When V5CrGa2 in #139 is calculated with DFT-r2SCAN, the reflectivity (450 nm) is 58 %, the reflectivity (550 nm) is 58 %, the reflectivity (633 nm) is 58 % and the reflectivity (650 nm) is 58 %.